r2SCAN meta-GGA run on B-Ta₂O₅ (space group C2/c, no. 15), B(O), 8f position, CN = 2 (Ta), average neighbour distance 1.92 Å (remark: this charge state isn't settled) finished: distance from the B atom to its nearest neighbour, O (charge -1) = 1.40 Å, displacement of the B atom from the lattice site (charge -1) = 1.26 Å
r2SCAN-D4/SMD//B3LYP-D4 run on Ge–Ge bond scission in the Ge model cluster Ge(OH)F₂–GeH₃ by F⁻(aq), associative pathway, 3 additional explicit waters, etchant concentration 1 mol/L (remark: this method missed its lab check; B3LYP-D4 and ωB97M-V disagree, so the saddle may be misplaced; ωB97M-V's barriers for Ge and SiGe are far above those from measured etch rates) finished: Gibbs energy barrier at 25 °C (largest rise from the reactants or any minimum reached first) = 127.7 kJ/mol, log10 of the Eyring rate per bond in s⁻¹ (25 °C, 1 mol/L of etchant) = -9.6
ωB97M-V//r2SCAN+rVV10 run on beta-ZrF₄ (100), ligand transfer F* + Al(CH3)3 → CH3* + AlF(CH3)2, which hands CH3 to a top Zr atom (originally bonded to 6 F; already with 1 CH3 in place of as many F), surface unit cell of 1.54 nm² (remark: not checked against measurements; the product has a lower form) finished: reaction energy (from the separated reactants to the separated products) = 0.88 eV, desorption energy of the gaseous product = 1.62 eV
optB88-vdW//rev-vdW-DF2 run on the reaction AlH3(N(CH3)3)* → AlH2(N(CH3)3)* + H* on Al-terminated RuAl(100) precovered with 2.5 (EtCp) per nm², 1.61 nm² cell (remark: the same calculation in rev-vdW-DF2 missed its lab check on clean surfaces' barriers; the layer rearranges into a higher form than its reference, and a lower one may exist; the search may have missed a lower arrangement of the layer; the clean surface's cell may differ in width) finished: energy of the transition state less that on the clean surface, both relative to the gas = 1.06 eV